## Sr2LaSbO6 (P21/c), (111) surface
r2SCAN meta-GGA results
ionisation energy: 5.52 eV

## PbCuAsO4 (P-1), (010) surface
r2SCAN+rVV10 results
ionisation energy: 5.75 eV